compound & case & functional & remark & result \\
\hline
clean TiN (100) facet & reaction [C4H10Si]H* + Ru(EtCp)2 → [C4H10Si]Ru(EtCp)* + EtCpH (Ru(EtCp)2 = bis(ethylcyclopentadienyl)ruthenium) at a full inhibitor layer of butylsilane (bound by SiH3(nBu) → SiC4H11* + ½ H2; 5.6 per nm²), 10 Pa gas pressure, 1.78 nm² cell & transition-state theory on optB88-vdW//r²SCAN+rVV10 & not checked against measurements; from a constrained structure, not a true saddle; other bonds change too; with estimated vibrations & log10 of the rate constant from the adsorbed state in s⁻¹ at 250 °C -60.5 \\
bare W(110) surface & reaction [C4H9S]* + SiH3(NiPr2) → NiPr2* + [C4H9S]SiH3 (SiH3(NiPr2) = (diisopropylamino)silane) at a full inhibitor layer of butanethiol (bound by BuSH → C4H9S* + ½ H2; 6.1 per nm²), less one molecule per cell,, 10 Pa gas pressure, 1.48 nm² cell & transition-state theory on rev-vdW-DF2//r²SCAN+rVV10 & not checked against measurements; from a constrained structure, not a true saddle; the reference layer relaxed to a lower form; with estimated vibrations & log10 of the rate constant from the adsorbed state in s⁻¹ at 250 °C -17.5 \\
amorphous HfO$_{2}$ with 6.7 OH per 100 Å² of surface & reaction SiMe2(C2H4CF3)(NMe2) → SiMe2(C2H4CF3)* + NMe2* (SiMe2(C2H4CF3)(NMe2) = (dimethylamino)dimethyl(3,3,3-trifluoropropyl)silane), 10 Pa gas pressure, 1.19 nm² cell & transition-state theory on HSE06-D3(BJ)//r²SCAN+rVV10 & r2SCAN+rVV10 missed its lab check on sticking probabilities; one patch of a glass that a learned potential made; other bonds change too; the saddle covers only part of the step; with estimated vibrations & log10 of the rate constant from the adsorbed state in s⁻¹ at 250 °C 2.5 \\
(0001) surface of wurtzite CoO bearing 5.7 bridging OH groups per square nanometre, representing cobalt native oxide & reaction MoO2Cl2 → MoO2Cl* + Cl* at a full inhibitor layer of 3-hexyne (bound by hexyne + H* → C6H11*; 2.8 per nm²), less one molecule per cell,, 10 Pa gas pressure, 1.40 nm² cell & transition-state theory on HSE06-D3(BJ)//r²SCAN+rVV10 & not checked against measurements; a lower path may exist; a surface atom is drawn up, over an unknown barrier; from a constrained structure, not a true saddle; the rate leaves out the wait in a deeper state, so may be far too fast; the reference layer relaxed to a lower form; the top may be a constrained point on the way into the layer; with estimated vibrations & log10 of the rate constant from the adsorbed state in s⁻¹ at 400 °C 0.2 \\
H-terminated Si$_{0.5}$Ge$_{0.5}$(100)-(2×1) (one H per dimer atom) & reaction Ge-H* + RuO4 → Ge-(RuO4·H)*, 10 Pa gas pressure, 1.22 nm² cell & transition-state theory on HSE06-D3(BJ)//r²SCAN+rVV10 & r2SCAN+rVV10 missed its lab check on sticking probabilities; a lower, reacted state exists; one random arrangement of the alloy; with estimated vibrations & log10 of the rate constant from the adsorbed state in s⁻¹ at 250 °C 12.1 \\
bare Mo(110) & reaction InCp → C5H4In* + H* (by C-H scission; InCp = (cyclopentadienyl)indium) at a full inhibitor layer of aniline (bound by aniline → C6H6N* + ½ H2; 2.6 per nm²), 1.54 nm² cell, gas at 10 Pa & transition-state theory on optB88-vdW//r²SCAN+rVV10 & not checked against measurements; an unconfirmed saddle; the inhibitors move aside, over an unknown barrier; with estimated vibrations & log10 of the rate constant from the adsorbed state in s⁻¹ at 250 °C -4.2 \\
amorphous Al2O3 with 7.2 OH per nm² & reaction O-[C3H9Si]* + WOCl4 → O-WCl4(O[C3H9Si])* at a full inhibitor layer of (dimethylamino)trimethylsilane (bound by SiMe3(NMe2) + H* → SiC3H9* + C2H7N; 2.7 per nm²), 1.11 nm² cell, gas at 10 Pa & transition-state theory on HSE06-D3(BJ)//r²SCAN+rVV10 & not checked against measurements; one patch of a glass that a learned potential made; the slab has a lower form; with estimated vibrations & log10 of the rate constant from the adsorbed state in s⁻¹ at 400 °C -0.9 \\
a-WO$_{3}$ surface (4.1 OH nm⁻²) representing the native oxide of tungsten & reaction O-H* + Mo(NMe2)4 → O-Mo(NMe2)3* + HNMe2 (Mo(NMe2)4 = tetrakis(dimethylamido)molybdenum), 10 Pa gas pressure, 1.46 nm² cell & transition-state theory on optB88-vdW//r²SCAN+rVV10 & r2SCAN+rVV10 missed its lab check on sticking probabilities; a lower path may exist; one patch of a glass that a learned potential made & log10 of the rate constant from the adsorbed state in s⁻¹ at 250 °C 12.5; log10 k$_{r}$ (reverse reaction, k$_{r}$ in s⁻¹) at 250 °C 7.2; base-10 logarithm of the reactive sticking coefficient, 250 °C 0.0 \\
hydroxylated hexagonal La2O3(0001), with 10.0 OH per nm² & reaction [C4H9S]* + Ru(tmm)(CO)3 → [C4H9S]Ru(tmm)(CO)2* + CO (Ru(tmm)(CO)3 = tricarbonyl(trimethylenemethane)ruthenium) at a full inhibitor layer of butanethiol (bound by BuSH + OH* → C4H9S* + H2O; 5.8 per nm²), 1.20 nm² cell, gas at 10 Pa & transition-state theory on ωB97M-V//r²SCAN+rVV10 & not checked against measurements; from a constrained structure, not a true saddle; the slab has a lower form; the surface has many forms, and lower ones may exist; with estimated vibrations & log10 of the rate constant from the adsorbed state in s⁻¹ at 250 °C -46.8 \\
amorphous Ta2O5 with 4.7 OH per nm² & reaction SiMe3(NMe2) → SiMe3* + NMe2* (SiMe3(NMe2) = (dimethylamino)trimethylsilane), 1.27 nm² cell, gas at 10 Pa & transition-state theory on HSE06-D3(BJ)//r²SCAN+rVV10 & r2SCAN+rVV10 missed its lab check on sticking probabilities; one patch of a glass that a learned potential made; the slab has a lower form; with estimated vibrations & log10 of the rate constant from the adsorbed state in s⁻¹ at 250 °C 3.4 \\
OH-terminated a-MoO$_{3}$ (4.1 OH/nm²) as a model for molybdenum native oxide & reaction Hf(MeCp)2Me2 → HfC13H17* + CH3* (Hf(MeCp)2Me2 = dimethylbis(methylcyclopentadienyl)hafnium), 10 Pa gas pressure, 1.46 nm² cell & transition-state theory on HSE06-D3(BJ)//r²SCAN+rVV10 & r2SCAN+rVV10 missed its lab check on sticking probabilities; a higher saddle may lie on the way; a spin crossing wasn't calculated; its electronic state is in doubt; one patch of a glass that a learned potential made; the path was followed in a higher electronic state; with estimated vibrations & log10 of the rate constant from the adsorbed state in s⁻¹ at 250 °C 7.5 \\
amorphous InGaZnO4 with 6.9 OH per nm² & reaction O-H* + HfCp(NMe2)3 → O-Hf(C5H5)(NMe2)2* + HNMe2 (HfCp(NMe2)3 = (cyclopentadienyl)tris(dimethylamido)hafnium), 1.16 nm² cell, gas at 10 Pa & transition-state theory on rev-vdW-DF2//r²SCAN+rVV10 & this method missed its lab check on sticking probabilities; a lower path may exist; one patch of a glass that a learned potential made; the slab has a lower form; with estimated vibrations & log10 of the rate constant from the adsorbed state in s⁻¹ at 250 °C 3.8 \\
bare Cu(111) surface & reaction Ru(tmm)(CO)3 → Ru(tmm)(CO)2* + CO* (Ru(tmm)(CO)3 = tricarbonyl(trimethylenemethane)ruthenium) at a full inhibitor layer of butylphosphonic acid (bound by BuPO3H2 → PC4H10O3* + ½ H2; 5.4 per nm²), 10 Pa gas pressure, 1.48 nm² cell & transition-state theory on optB88-vdW//r²SCAN+rVV10 & not checked against measurements; a higher saddle may lie on the way; a surface atom is drawn up, over an unknown barrier; an unconfirmed saddle; the inhibitors move aside, over an unknown barrier; with estimated vibrations & log10 of the rate constant from the adsorbed state in s⁻¹ at 250 °C -16.0 \\
a-TiO₂:OH (4.1 per nm²) with O-Mo(CO)₃(cht·H)* from the O-H* + Mo(cht)(CO)₃ step & reaction Mo(CO)3(cht·H)* + H2 → MoH(CO)3* + cht·H2, surface cell area 1.46 nm², p = 10 Pa & transition-state theory on HSE06-D3(BJ)//r²SCAN+rVV10 & not checked against measurements; one patch of a glass that a learned potential made; with estimated vibrations & log10 of the rate constant from the adsorbed state in s⁻¹ at 250 °C 2.2 \\
Ru(0001) with O adatoms occupying 25% of the hcp hollow sites in a (2×2) array & reaction [C6H6N]H* + Ru(EtCp)2 → [C6H6N]Ru(EtCp)* + EtCpH (Ru(EtCp)2 = bis(ethylcyclopentadienyl)ruthenium) at a full inhibitor layer of aniline (bound by aniline → C6H6N* + ½ H2; 4.0 per nm²), less one molecule per cell,, 10 Pa gas pressure, 1.76 nm² cell & transition-state theory on rev-vdW-DF2//r²SCAN+rVV10 & not checked against measurements; with estimated vibrations & log10 of the rate constant from the adsorbed state in s⁻¹ at 250 °C -6.4 \\
bare TaN(100) (cubic, distorted) & reaction HfCl4 → HfCl3* + Cl* at a full inhibitor layer of bis(dimethylamino)dimethylsilane (bound by SiMe2(NMe2)2 → SiC4H12N* + C2H6N*; 1.3 per nm²), 10 Pa gas pressure, 1.54 nm² cell & transition-state theory on rev-vdW-DF2//r²SCAN+rVV10 & not checked against measurements; its electronic state is in doubt; the ideal slab's distortion is peculiar to this cell; with estimated vibrations & log10 of the rate constant from the adsorbed state in s⁻¹ at 250 °C 5.2 \\
hydroxylated α-cristobalite SiO$_{2}$(101) (4.9 single silanols/nm²) & reaction O-H* + Hf(MeCp)2Me(OMe) → O-Hf(MeCp)2(OMe)* + CH4 (Hf(MeCp)2Me(OMe) = methoxo(methyl)bis(methylcyclopentadienyl)hafnium), 10 Pa gas pressure, 1.63 nm² cell & transition-state theory on optB88-vdW//r²SCAN+rVV10 & r2SCAN+rVV10 missed its lab check on sticking probabilities; an upper limit; with estimated vibrations & log10 of the rate constant from the adsorbed state in s⁻¹ at 250 °C 2.7 \\
NiSi(010) (bare, space group Pnma, shortest axis b) & reaction Hf(NMe2)4 → Hf(NMe2)3* + NMe2* (Hf(NMe2)4 = tetrakis(dimethylamido)hafnium) at a full inhibitor layer of butanethiol (bound by BuSH → C4H9S* + H*; 4.4 per nm²), 10 Pa gas pressure, 1.13 nm² cell & transition-state theory on rev-vdW-DF2//r²SCAN+rVV10 & not checked against measurements; crowded by its periodic images; from a constrained structure, not a true saddle; the slab has a lower form; with estimated vibrations & log10 of the rate constant from the adsorbed state in s⁻¹ at 250 °C -37.4 \\
Cu2O(100) with 5.6 bridging OH per nm² (a model of copper's native oxide), carrying the product of O-H* + Ru(EtCp)(NC4H4) → O-Ru(EtCp)* + pyrrole & reaction Ru(EtCp)* + H2 → RuH* + EtCpH, 10 Pa gas pressure, 1.43 nm² cell & transition-state theory on optB88-vdW//r²SCAN+rVV10 & not checked against measurements; a spin crossing wasn't calculated; the precursor's own reaction is doubtful; with estimated vibrations & log10 of the rate constant from the adsorbed state in s⁻¹ at 250 °C 0.4 \\
m-ZrO$_{2}$($\bar{1}$11) hydroxylated with 4.5 bridging OH nm⁻² & reaction [C4H8O]H* + MoCl5 → [C4H8O]MoCl4* + HCl at a full inhibitor layer of butanal (bound by butanal + H* → C4H9O*; 3.0 per nm²), less one molecule per cell,, 10 Pa gas pressure, 1.33 nm² cell & transition-state theory on rev-vdW-DF2//r²SCAN+rVV10 & not checked against measurements; other bonds change too; with estimated vibrations & log10 of the rate constant from the adsorbed state in s⁻¹ at 400 °C 10.1 \\
bare Pt(111) surface & reaction Hf(NMe2)4 → Hf(NMe2)3* + NMe2* (Hf(NMe2)4 = tetrakis(dimethylamido)hafnium) at a full inhibitor layer of pyridine (bound by pyridine → C5H4N* + ½ H2; 4.2 per nm²), less one molecule per cell,, 10 Pa gas pressure, 1.67 nm² cell & transition-state theory on rev-vdW-DF2//r²SCAN+rVV10 & not checked against measurements; from a constrained structure, not a true saddle; with estimated vibrations & log10 of the rate constant from the adsorbed state in s⁻¹ at 250 °C -15.4 \\
clean NiAl (110) facet & reaction MoCl5 → MoCl4* + Cl* at a full inhibitor layer of butanethiol (bound by BuSH → C4H9S* + ½ H2; 6.5 per nm²), 10 Pa gas pressure, 0.92 nm² cell & transition-state theory on rev-vdW-DF2//r²SCAN+rVV10 & not checked against measurements; a higher saddle may lie on the way; a surface atom is drawn up, over an unknown barrier; an unconfirmed saddle; the adsorbed precursor is ionized, so this holds only at about one per cell; the inhibitors move aside, over an unknown barrier; with estimated vibrations & log10 of the rate constant from the adsorbed state in s⁻¹ at 400 °C -2.7 \\